{"compound": "HgCd2STe2", "space_group": "Cm, no. 8", "method": "DFT-r2SCAN", "d_avg (Hg site to first-shell neighbours) [Å]": 2.592}